Crystal, Space group, Functional, Result
hexagonal ordered KZnAs0.5P0.5, "P-6m2, no. 187", r2SCAN+rVV10, volume 25 Å³/atom
tetragonal CrSnMoO6, "P4_2nm, no. 102", r2SCAN+U, Cr 3d electron count per atom (filled states) 4.0; centre of gravity of the occupied Cr 3d states with respect to the top of the valence band -2.30 eV; Sn 5s electron count per atom (filled states) 0.6; centre of gravity of the occupied Sn 5s states with respect to the top of the valence band -7.24 eV; Sn 5p electron count per atom (filled states) 0.8; centre of gravity of the occupied Sn 5p states with respect to the top of the valence band -5.08 eV